Relaxed structures from a DFT study of OH adsorbed on bare TaC(100)

They can include metastable forms and reference structures, such as a clean host or a free molecule. Learned potentials proposed many of the starting structures, and made any amorphous part.

A slab (C52HOTa52), relaxed in r2SCAN+rVV10 with the first 52 atoms held:
106
Lattice="11.3545 0 0 0 11.3545 0 0 0 24" pbc="T T F"
C 0 0 5
Ta 2.184 0.437 5
C 4.367 0.873 5
Ta 6.551 1.31 5
C 8.734 1.747 5
Ta 10.918 2.184 5
C 1.747 2.62 5
Ta 3.93 3.057 5
C 6.114 3.494 5
Ta 8.298 3.93 5
C 10.481 4.367 5
Ta 1.31 4.804 5
C 3.494 5.241 5
Ta 5.677 5.677 5
C 7.861 6.114 5
Ta 10.044 6.551 5
C 0.873 6.987 5
Ta 3.057 7.424 5
C 5.241 7.861 5
Ta 7.424 8.298 5
C 9.608 8.734 5
Ta 0.437 9.171 5
C 2.62 9.608 5
Ta 4.804 10.044 5
C 6.987 10.481 5
Ta 9.171 10.918 5
Ta 0 0 7.227
C 2.184 0.437 7.227
Ta 4.367 0.873 7.227
C 6.551 1.31 7.227
Ta 8.734 1.747 7.227
C 10.918 2.184 7.227
Ta 1.747 2.62 7.227
C 3.93 3.057 7.227
Ta 6.114 3.494 7.227
C 8.298 3.93 7.227
Ta 10.481 4.367 7.227
C 1.31 4.804 7.227
Ta 3.494 5.241 7.227
C 5.677 5.677 7.227
Ta 7.861 6.114 7.227
C 10.044 6.551 7.227
Ta 0.873 6.987 7.227
C 3.057 7.424 7.227
Ta 5.241 7.861 7.227
C 7.424 8.298 7.227
Ta 9.608 8.734 7.227
C 0.437 9.171 7.227
Ta 2.62 9.608 7.227
C 4.804 10.044 7.227
Ta 6.987 10.481 7.227
C 9.171 10.918 7.227
Ta 2.136 0.426 9.397
Ta 6.555 1.311 9.383
Ta 10.93 2.131 9.401
Ta 3.937 3.063 9.39
Ta 8.293 3.937 9.389
Ta 1.311 4.799 9.382
Ta 5.678 5.677 9.389
Ta 10.043 6.555 9.384
Ta 3.062 7.417 9.388
Ta 7.418 8.292 9.389
Ta 0.424 9.227 9.406
Ta 4.799 10.043 9.383
Ta 9.219 10.929 9.396
C 0 0.001 9.498
C 4.36 0.872 9.474
C 8.735 1.75 9.476
C 1.75 2.62 9.476
C 6.115 3.492 9.475
C 10.483 4.359 9.474
C 3.492 5.24 9.475
C 7.862 6.114 9.475
C 0.871 6.997 9.476
C 5.24 7.862 9.475
C 9.605 8.735 9.476
C 2.619 9.605 9.476
C 6.995 10.482 9.474
Ta 4.375 0.875 11.53
Ta 8.727 1.753 11.537
Ta 1.755 2.627 11.537
Ta 6.112 3.495 11.538
Ta 10.48 4.374 11.53
Ta 3.494 5.244 11.538
Ta 7.861 6.111 11.538
Ta 0.874 6.98 11.531
Ta 5.244 7.859 11.538
Ta 9.599 8.727 11.536
Ta 2.629 9.601 11.535
Ta 6.98 10.48 11.53
C 2.197 0.44 11.677
C 6.552 1.309 11.715
C 10.918 2.187 11.697
C 3.932 3.054 11.717
C 8.301 3.931 11.717
C 1.309 4.804 11.715
C 5.677 5.677 11.722
C 10.045 6.551 11.715
C 3.055 7.423 11.717
C 7.423 8.3 11.718
C 0.438 9.165 11.701
C 4.803 10.046 11.716
C 9.158 10.916 11.678
Ta -0.001 0.006 11.88
O -0.001 0.007 13.806
H 0.158 10.591 14.354

A slab (C52HOTa52), relaxed in rev-vdW-DF2 with the first 52 atoms held:
106
Lattice="11.3795 0 0 0 11.3795 0 0 0 24.0528" pbc="T T F"
C 0 0 5.011
Ta 2.189 0.438 5.011
C 4.377 0.875 5.011
Ta 6.565 1.313 5.011
C 8.753 1.751 5.011
Ta 10.942 2.189 5.011
C 1.751 2.626 5.011
Ta 3.939 3.064 5.011
C 6.128 3.502 5.011
Ta 8.316 3.939 5.011
C 10.504 4.377 5.011
Ta 1.313 4.815 5.011
C 3.502 5.253 5.011
Ta 5.69 5.69 5.011
C 7.878 6.128 5.011
Ta 10.066 6.565 5.011
C 0.875 7.002 5.011
Ta 3.064 7.44 5.011
C 5.253 7.878 5.011
Ta 7.44 8.316 5.011
C 9.629 8.753 5.011
Ta 0.438 9.191 5.011
C 2.626 9.629 5.011
Ta 4.815 10.066 5.011
C 7.002 10.504 5.011
Ta 9.191 10.942 5.011
Ta 0 0 7.243
C 2.189 0.438 7.243
Ta 4.377 0.875 7.243
C 6.565 1.313 7.243
Ta 8.753 1.751 7.243
C 10.942 2.189 7.243
Ta 1.751 2.626 7.243
C 3.939 3.064 7.243
Ta 6.128 3.502 7.243
C 8.316 3.939 7.243
Ta 10.504 4.377 7.243
C 1.313 4.815 7.243
Ta 3.502 5.253 7.243
C 5.69 5.69 7.243
Ta 7.878 6.128 7.243
C 10.066 6.565 7.243
Ta 0.875 7.002 7.243
C 3.064 7.44 7.243
Ta 5.253 7.878 7.243
C 7.44 8.316 7.243
Ta 9.629 8.753 7.243
C 0.438 9.191 7.243
Ta 2.626 9.629 7.243
C 4.815 10.066 7.243
Ta 7.002 10.504 7.243
C 9.191 10.942 7.243
Ta 2.195 0.441 9.412
Ta 6.561 1.319 9.413
Ta 10.942 2.185 9.408
Ta 3.939 3.064 9.412
Ta 8.315 3.942 9.408
Ta 1.317 4.809 9.412
Ta 5.683 5.686 9.412
Ta 10.056 6.608 9.419
Ta 3.061 7.439 9.408
Ta 7.488 8.326 9.424
Ta 0.386 9.179 9.43
Ta 4.817 10.067 9.407
Ta 9.2 10.899 9.419
C 0.003 -0.001 9.496
C 4.377 0.874 9.495
C 8.755 1.744 9.494
C 1.75 2.626 9.495
C 6.128 3.502 9.495
C 10.503 4.384 9.494
C 3.501 5.253 9.495
C 7.875 6.127 9.496
C 0.875 7 9.496
C 5.26 7.88 9.494
C 9.627 8.753 9.518
C 2.617 9.627 9.496
C 7.002 10.507 9.497
Ta 0.006 0.009 11.564
Ta 4.374 0.876 11.567
Ta 8.752 1.757 11.559
Ta 1.752 2.629 11.566
Ta 6.126 3.499 11.567
Ta 10.505 4.37 11.559
Ta 3.504 5.251 11.566
Ta 7.872 6.119 11.565
Ta 0.883 6.994 11.564
Ta 5.246 7.878 11.559
Ta 2.632 9.629 11.561
Ta 6.995 10.512 11.566
C 2.189 0.435 11.74
C 6.567 1.314 11.74
C 10.94 2.187 11.739
C 3.939 3.064 11.744
C 8.317 3.94 11.738
C 1.31 4.813 11.741
C 5.689 5.693 11.739
C 10.068 6.551 11.702
C 3.063 7.441 11.738
C 7.436 8.316 11.721
C 0.445 9.192 11.725
C 4.815 10.065 11.738
C 9.188 10.956 11.702
Ta 9.624 8.753 11.89
O 9.624 8.753 13.83
H 10.394 8.899 14.399

A slab (C52HOTa52), relaxed in vdW-DF2 with the first 52 atoms held:
106
Lattice="11.6168 0 0 0 11.6168 0 0 0 24.5544" pbc="T T F"
C 0 0 5.115
Ta 2.235 0.447 5.115
C 4.468 0.893 5.115
Ta 6.702 1.34 5.115
C 8.936 1.787 5.115
Ta 11.17 2.235 5.115
C 1.787 2.68 5.115
Ta 4.021 3.128 5.115
C 6.255 3.575 5.115
Ta 8.49 4.021 5.115
C 10.723 4.468 5.115
Ta 1.34 4.915 5.115
C 3.575 5.362 5.115
Ta 5.808 5.808 5.115
C 8.043 6.255 5.115
Ta 10.276 6.702 5.115
C 0.893 7.148 5.115
Ta 3.128 7.596 5.115
C 5.362 8.043 5.115
Ta 7.596 8.49 5.115
C 9.83 8.936 5.115
Ta 0.447 9.383 5.115
C 2.68 9.83 5.115
Ta 4.915 10.276 5.115
C 7.148 10.723 5.115
Ta 9.383 11.17 5.115
Ta 0 0 7.394
C 2.235 0.447 7.394
Ta 4.468 0.893 7.394
C 6.702 1.34 7.394
Ta 8.936 1.787 7.394
C 11.17 2.235 7.394
Ta 1.787 2.68 7.394
C 4.021 3.128 7.394
Ta 6.255 3.575 7.394
C 8.49 4.021 7.394
Ta 10.723 4.468 7.394
C 1.34 4.915 7.394
Ta 3.575 5.362 7.394
C 5.808 5.808 7.394
Ta 8.043 6.255 7.394
C 10.276 6.702 7.394
Ta 0.893 7.148 7.394
C 3.128 7.596 7.394
Ta 5.362 8.043 7.394
C 7.596 8.49 7.394
Ta 9.83 8.936 7.394
C 0.447 9.383 7.394
Ta 2.68 9.83 7.394
C 4.915 10.276 7.394
Ta 7.148 10.723 7.394
C 9.383 11.17 7.394
Ta 2.245 0.453 9.597
Ta 6.695 1.351 9.598
Ta 11.169 2.231 9.59
Ta 4.022 3.127 9.596
Ta 8.49 4.025 9.59
Ta 1.347 4.905 9.598
Ta 5.797 5.803 9.597
Ta 10.262 6.765 9.611
Ta 3.125 7.596 9.59
Ta 7.665 8.505 9.614
Ta 0.373 9.367 9.621
Ta 4.918 10.276 9.589
Ta 9.397 11.108 9.611
C 0.004 0 9.717
C 4.469 0.891 9.716
C 8.938 1.779 9.712
C 1.785 2.68 9.716
C 6.257 3.576 9.716
C 10.722 4.477 9.712
C 3.574 5.364 9.716
C 8.037 6.255 9.717
C 0.894 7.145 9.717
C 5.371 8.045 9.713
C 9.828 8.936 9.726
C 2.67 9.827 9.715
C 7.147 10.727 9.717
Ta 0.009 0.012 11.813
Ta 4.463 0.894 11.816
Ta 8.935 1.794 11.805
Ta 1.789 2.686 11.816
Ta 6.254 3.57 11.816
Ta 10.724 4.461 11.805
Ta 3.58 5.361 11.816
Ta 8.035 6.245 11.814
Ta 0.904 7.138 11.813
Ta 5.355 8.043 11.805
Ta 2.688 9.83 11.806
Ta 7.139 10.733 11.814
C 10.278 6.692 11.947
C 9.38 11.18 11.947
C 2.234 0.444 11.984
C 6.705 1.341 11.984
C 11.168 2.234 11.983
C 4.021 3.128 11.989
C 8.491 4.022 11.982
C 1.337 4.914 11.985
C 5.809 5.812 11.984
C 3.128 7.596 11.983
C 7.597 8.49 11.965
C 0.449 9.383 11.97
C 4.915 10.275 11.983
Ta 9.825 8.935 12.194
O 9.811 8.934 14.157
H 10.563 9.092 14.744

A slab (C52HOTa52), relaxed in RPBE with the first 52 atoms held:
106
Lattice="11.4601 0 0 0 11.4601 0 0 0 24.2232" pbc="T T F"
C 0 0 5.047
Ta 2.204 0.441 5.047
C 4.408 0.881 5.047
Ta 6.612 1.322 5.047
C 8.815 1.763 5.047
Ta 11.02 2.204 5.047
C 1.763 2.644 5.047
Ta 3.966 3.085 5.047
C 6.171 3.526 5.047
Ta 8.375 3.966 5.047
C 10.579 4.408 5.047
Ta 1.322 4.849 5.047
C 3.526 5.29 5.047
Ta 5.73 5.73 5.047
C 7.934 6.171 5.047
Ta 10.137 6.612 5.047
C 0.881 7.052 5.047
Ta 3.085 7.493 5.047
C 5.29 7.934 5.047
Ta 7.493 8.375 5.047
C 9.697 8.815 5.047
Ta 0.441 9.256 5.047
C 2.644 9.697 5.047
Ta 4.849 10.137 5.047
C 7.052 10.579 5.047
Ta 9.256 11.02 5.047
Ta 0 0 7.294
C 2.204 0.441 7.294
Ta 4.408 0.881 7.294
C 6.612 1.322 7.294
Ta 8.815 1.763 7.294
C 11.02 2.204 7.294
Ta 1.763 2.644 7.294
C 3.966 3.085 7.294
Ta 6.171 3.526 7.294
C 8.375 3.966 7.294
Ta 10.579 4.408 7.294
C 1.322 4.849 7.294
Ta 3.526 5.29 7.294
C 5.73 5.73 7.294
Ta 7.934 6.171 7.294
C 10.137 6.612 7.294
Ta 0.881 7.052 7.294
C 3.085 7.493 7.294
Ta 5.29 7.934 7.294
C 7.493 8.375 7.294
Ta 9.697 8.815 7.294
C 0.441 9.256 7.294
Ta 2.644 9.697 7.294
C 4.849 10.137 7.294
Ta 7.052 10.579 7.294
C 9.256 11.02 7.294
Ta 2.21 0.445 9.479
Ta 6.607 1.328 9.481
Ta 11.02 2.199 9.475
Ta 3.967 3.085 9.48
Ta 8.373 3.972 9.476
Ta 1.327 4.843 9.481
Ta 5.724 5.726 9.48
Ta 10.127 6.657 9.487
Ta 3.082 7.492 9.476
Ta 7.545 8.386 9.493
Ta 0.386 9.244 9.499
Ta 4.853 10.139 9.475
Ta 9.266 10.974 9.488
C 4.408 0.88 9.557
C 8.817 1.756 9.556
C 1.762 2.644 9.557
C 6.172 3.527 9.557
C 10.577 4.415 9.556
C 3.526 5.29 9.557
C 7.931 6.171 9.559
C 0.881 7.05 9.559
C 5.297 7.936 9.556
C 9.696 8.815 9.582
C 2.635 9.695 9.558
C 7.052 10.581 9.559
C 0.002 11.459 9.559
Ta 0.007 0.01 11.64
Ta 4.405 0.882 11.642
Ta 8.814 1.771 11.633
Ta 1.765 2.648 11.641
Ta 6.169 3.523 11.642
Ta 10.58 4.4 11.633
Ta 3.53 5.288 11.641
Ta 7.927 6.162 11.641
Ta 0.89 7.043 11.64
Ta 5.283 7.933 11.633
Ta 2.652 9.698 11.634
Ta 7.045 10.587 11.642
C 2.205 0.439 11.832
C 6.614 1.324 11.832
C 11.018 2.203 11.83
C 3.967 3.085 11.836
C 8.376 3.968 11.829
C 1.32 4.846 11.833
C 5.729 5.733 11.831
C 10.14 6.596 11.792
C 3.085 7.494 11.829
C 7.488 8.374 11.812
C 0.449 9.257 11.819
C 4.849 10.137 11.829
C 9.253 11.035 11.792
Ta 9.692 8.815 11.981
O 9.676 8.811 13.943
H 10.473 8.977 14.465
